Calculated properties

| Compound | Case | Functional | Remark | Result |
|---|---|---|---|---|
| H2 adsorbed on 4H-SiC(0001), with one H on each top Si atom | coverage 1.02 per nm², intact | rev-vdW-DF2//r2SCAN+rVV10 | not checked against measurements | ΔE_ads (negative means binding) -0.03 eV |
| MoO2(acac)2 adsorbed on Mo(110) precovered with 1.1 acac per nm² | 1.75 nm² cell, acac: acetylacetonate | rev-vdW-DF2 | this method missed its lab check on clean surfaces; the program warned about an electronic state; the search may have missed a lower arrangement of the layer | binding energy to the surface (negative if bound) -6.25 eV |
| SiH₂Cl₂ on CoSi(100) with mixed Co/Si termination and an iPr-dad precoverage of 0.6 per nm² | 1.56 nm² cell, iPr-dad: 1,4-diisopropyl-1,4-diazabutadiene | RPBE//rev-vdW-DF2 | the same calculation in rev-vdW-DF2 missed its lab check on clean surfaces; an adsorbed state may be short-lived | binding energy to the surface (negative if bound) -0.86 eV |
| Si₂Cl₆ adsorbed on Si-terminated Mo₃Si(110) precovered with 14.8 F per nm² | surface cell area 1.35 nm² | r2SCAN+rVV10//rev-vdW-DF2 | the same calculation in rev-vdW-DF2 missed its lab check on clean surfaces; the surface itself rearranges; the layer rearranges into a lower form than its reference; may include a further rebuilding of the surface | binding energy to the surface (negative if bound) -0.47 eV |
| O₂ adsorbed on the Ir (100) facet | - | RPBE//rev-vdW-DF2 | the same calculation in rev-vdW-DF2 missed its lab check | binding energy to the surface (negative if bound) -1.32 eV; formation energy relative to H₂O(g) and H₂(g) 3.40 eV |
| Ni(acac)2 adsorbed on Ni/Si-terminated NiSi(111) precovered with 7.8 Ni per nm² | 1.54 nm² cell, acac: acetylacetonate | rev-vdW-DF2 | this method missed its lab check on clean surfaces | binding energy to the surface (negative if bound) -2.88 eV; coverage-induced change in adsorption energy from the clean surface (positive if weaker) -0.42 eV |
| WCl5 adsorbed on fluorinated rutile SnO2(110), with 4.7 terminal F and 4.7 bridging F per nm² | coverage 0.78 per nm², intact | r2SCAN+rVV10 | not checked against measurements; a self-trapped state could be lower; the gap nearly closes, so it's sensitive to the cell and method; depends on the slab's thickness | ΔE_ads (negative means binding) -1.39 eV |
| PH₃ on GaN(101̄0) with every top Ga capped by one NH₂ and every top N capped by one H | adsorbed as the whole molecule, 1.01 per square nanometre | ωB97M-V//r2SCAN+rVV10 | not checked against measurements | ΔE_ads (negative means binding) -0.28 eV |
| TaCl₅ adsorbed on Al-terminated Al₃Ta(110) precovered with 4.3 I per nm² | surface cell area 1.4 nm² | rev-vdW-DF2 | this method missed its lab check on clean surfaces | binding energy to the surface (negative if bound) -0.75 eV |
| C₂H₆(ads) on freestanding ML-WS₂ | adsorbed as the whole molecule, 0.72 per square nanometre | r2SCAN+rVV10 | not checked against measurements | ΔE_ads (negative means binding) -0.19 eV |
| tetrakis(dimethylamido)zirconium on clean Al(111) | adsorbed as the whole molecule, 0.91 per square nanometre | rev-vdW-DF2 | the same calculation in r2SCAN+rVV10 missed its lab check | ΔE_ads (negative means binding) -1.92 eV |
| SiH₂I₂ on Si-terminated MnP-type RhSi(011) (cell axes b < a < c) pre-covered with 8.2 I/nm² | surface cell area 1.58 nm² | r2SCAN+rVV10//rev-vdW-DF2 | the same calculation in rev-vdW-DF2 missed its lab check on clean surfaces | binding energy to the surface (negative if bound) -0.58 eV |
| C₂H₆* on Al-terminated D0₂₃ (tI16) ZrAl₃(110) | - | r2SCAN+rVV10//rev-vdW-DF2 | the same calculation in rev-vdW-DF2 missed its lab check | binding energy to the surface (negative if bound) -0.21 eV; formation energy relative to CH₄(g) and H₂(g) 0.60 eV |
| SiH2I2 adsorbed on Si-terminated tetragonal MoSi2(112) precovered with 3.6 (Cp) per nm² | surface cell area 1.65 nm² | r2SCAN+rVV10//rev-vdW-DF2 | the same calculation in rev-vdW-DF2 missed its lab check on clean surfaces; the search may have missed a lower arrangement of the layer | binding energy to the surface (negative if bound) -0.43 eV |
| AlCl₃ adsorbed on Al-terminated θ-CuAl₂(001) precovered with 2.2 dmap per nm² | 1.83 nm² cell, dmap: 1-dimethylamino-2-propoxide | RPBE//rev-vdW-DF2 | the same calculation in rev-vdW-DF2 missed its lab check on clean surfaces; the surface itself rearranges; the layer rearranges into a higher form than its reference, and a lower one may exist | binding energy to the surface (negative if bound) -0.34 eV |
| InMe3 adsorbed on bare monoclinic WO3(001) | coverage 0.92 per nm², intact | HSE06-D3//r2SCAN+rVV10 | not checked against measurements; partly dissociated, with a bond stretched by over 18%; at best metastable, as a reacted form is lower in r2SCAN+rVV10 | ΔE_ads (negative means binding) -0.79 eV |